First-principles data

At the r²SCAN+rVV10 level, cubic Cd₃BeSe₄(331) surface (space group P4̄3m) shows a γ_surf of 0.63 J m-2.